Computed values

| Compound | Symmetry | Theory | Remark | Near-Fermi-level density of states (DOS, window half-width ≈ 0.2 eV) [states/eV per atom] | ⟨vF⟩ [10⁵ m/s] |
|---|---|---|---|---|---|
| AuPbBi | P3m1 | DFT-HSE06 | doubtful: it relaxed to a cell whose proportions differ from the given one's by over 8% | 0.242 | 8.846 |